DFT results

Calculations on the (1 1 0) surface of Mg4La2PtAg (Amm2, orthorhombic) (5.8 Å thick layer) with HSEsol yield a density of states within about 0.2 eV of the Fermi energy of 0.598 states/eV per atom.